First-principles data

When trigonal Ga2Nb3HfN2 in P3m1, #156 is calculated with PBEsol, the bulk resistivity at room temperature is 40.0 micro-ohm cm.